At the PBEsol level, ordered Sn₀.₅Si₀.₅O₂ (space group Cmmm, No. 65) (remark: without LO-TO splitting) shows a highest zone-center phonon frequency of 828 cm⁻¹.